Task: estimate the PBEsol result for Ti2CSi (space group R-3m) (+1.5% biaxial strain in the (10-10) plane).
Answer: cell volume per atom 13.0 A^3/atom

Q: What does EAM (force field) give for Fe5Ni (space group Cmmm)?
A: The cell volume per atom is 11.3 A^3/atom.

Q: What does RPBE give for orthorhombic MnVRbO6 (space group Imma, #74)?
A: The cell volume per atom is 13.6 A^3/atom.

Task: estimate the CHGNet 0.3.0 (machine-learned potential) result for trigonal AlInN2 (space group P3m1, #156).
Answer: cell volume per atom 13.3 A^3/atom

Task: estimate the PBE result for tetragonal Cu4CsS3 (space group P4/mmm, #123).
Answer: cell volume per atom 19.2 A^3/atom

Q: What does PBEsol give for hexagonal SnPbLi (space group P6_3/mmc, #194)?
A: The cell volume per atom is 25.6 A^3/atom.

Q: What does PBE give for trigonal Zn3MgO4 (space group P3m1, #156) (under biaxial strain of -0.5% in the (0001) plane)?
A: The cell volume per atom is 12.3 A^3/atom.

Task: estimate the GFN1-xTB (tight binding) result for tetragonal SnSi2Ge3 (space group I-4m2, #119) (under biaxial strain of +1.5% in the (001) plane).
Answer: cell volume per atom 24.8 A^3/atom